First-principles data

According to BEEF-vdW, Hf₃SnO₈ (I-42m) (remark: doubtful: the cell and its end members may not have kept one structure) has an energy of mixing ΔE_mix (reference states: HfO₂ and SnO₂, both in space group P42/nmc) of -8.485 meV per atom.